According to r2SCAN+rVV10, the band of the rock of CH3 bonded to Si (the highest in wavenumber of 3 such; 3 modes per cell) at the reacting site after the step SiMe3(NMe2) → SiMe3* + NMe2* on bare Si(100), with buckled dimers (p(2×2)) (1.2 nm² cell) (remark: not checked against measurements; this method's intensities are noisy on Si and Ge, and weak ones by twofold or more; the product may have lower forms) has an infrared intensity (per cell, field normal to the surface) of 57 km/mol. According to PBEsol, the band of the O-H stretch of OH bonded to Si (2 modes per cell) at the reacting site before the step O-H* + Si(nPr)(OMe)3 → O-Si(nPr)(OMe)2* + MeOH on amorphous SiO2 with a surface OH density of 4.1 nm⁻² (lateral cell size 1.5 nm²) (remark: not checked against measurements; one small patch, and a learned potential made the glass; rough, from few k-points) has an infrared intensity (per cell, summed over both in-plane directions) of 150 km/mol.